## Ir(cyclo[C(CHCH₃)CHCHCHCH]) on N-precovered Ir(111) (3.9 N atoms/nm²), surface cell area 1.03 nm²
rev-vdW-DF2 results
shortest bond from adsorbate Ir to surface Ir: 2.49 Å
shortest bond from adsorbate C to surface Ir: 2.22 Å
longest C-C bond length within the adsorbate: 1.53 Å
longest Ir-C bond length within the adsorbate: 2.24 Å